Calculated properties

PBE+D3(BJ) gives a neutral In vacancy (site 1 of 2) in InS (R3m) (28-atom cell) (remark: doubtful) a net spin magnetic moment per cell of 0.240 μ_B and a maximum site-projected spin moment of 0.022 μ_B.
r²SCAN gives hafnium germanate (Cmmm, No. 65) a hole effective mass (harmonic mean over directions) of 1.710 m_e, a Hill shear modulus of 123.2 GPa, a Hill Young's modulus E_H of 315.2 GPa, a Poisson's ratio (Voigt–Reuss–Hill average) of 0.279 and a longitudinal sound velocity v_l (polycrystalline) of 7.106 km/s.
r²SCAN+D3(BJ) predicts that the (110) surface of ZnO (P42/mnm) (17.6 Å film) has a surface energy γ of 1.31 J m⁻².
GGA-PBEsol gives the (100) surface plane of vanadium(IV) oxide(R) (9.1 Å film) (remark: doubtful) a surface energy γ of 0.69 J m⁻².
LAK gives an atomically thin sheet of α-plumbous oxide (P4/nmm, No. 129) (1 layer) a conduction band minimum below the vacuum level of 1.78 eV.
GGA-PBEsol gives the (11-20) surface plane of AlBN₂ (P3m1, No. 156) (7.1 Å film) (remark: doubtful: it includes the strain energy of another functional's geometry) a surface energy γ of 0.96 J m⁻².
r²SCAN gives the neutral boron vacancy (V_{B}) in AlB2-type tantalum diboride (P6/mmm, No. 191) (under +0.75% of biaxial strain in the (0001) plane, 24-atom cell) a near-Fermi-level density of states (DOS, window half-width ≈ 0.4 eV) of 0.255 states/eV per atom.
rev-vdW-DF2 predicts that ordered NbMoS₀.₅Se₃.₅ (P3m1, No. 156) has a lattice parameter a of 3.361 Å and a length of lattice vector c of 25.63 Å.
HSE gives iron on the molybdenum site (Fe_{Mo}) (next to 3 S, 2 Se and 1 Te) in a sheet of ordered MoSSe₀.₅Te₀.₅ (25% Fe) a net spin magnetic moment per cell of 2 μ_B and a maximum site-projected spin moment of 3.041 μ_B.
revTPSS gives InNi₂Mg (I4/mmm, No. 139) a near-Fermi-level density of states (DOS, window half-width ≈ 0.4 eV) of 0.588 states/eV per atom.
GGA-PBEsol predicts that the (001) surface of RbFeS2 (C2/c) (7.2 Å film) has a surface energy γ of 0.56 J m⁻².
GGA-PBE gives the (100) surface of PtZnAl4 (I422) (9.2 Å film) an electron work function of 4.13 eV.
GGA-PBEsol gives magnesium on the aluminum site (Mg_{Al}) in wurtzite aluminium nitride (1 in 18) a net spin magnetic moment per cell of 0.924 μ_B and a maximum site-projected spin moment of 0.136 μ_B.
MACE-MPA-0 (machine-learned potential) predicts that Ta₂HfSr₃O₉ (Cmmm, No. 65) has a Debye characteristic temperature from elastic data of 431.8 K.
GGA-PBE gives MoW₂Si₆ (C222, No. 21) a lattice parameter a of 4.616 Å, a b of 8.005 Å, a length of lattice vector c of 6.637 Å, a ρ of 8.561 g/cm3, a mean NN distance of 2.574 Å and a shortest interatomic distance of 2.567 Å.
GGA-PBEsol predicts that the (100) surface plane of Ni₃Ru (Pmmn, No. 59) (4.1 Å film) has a surface energy γ of 2.32 J m⁻².